Calculated properties

[r2SCAN] tetragonal Rh2Si2Tb (space group I4/mmm, tetragonal): bulk modulus B0 = 166 GPa
[r2SCAN] tetragonal CoPdZr4 (space group P4/mcc, tetragonal): bulk modulus B0 = 126 GPa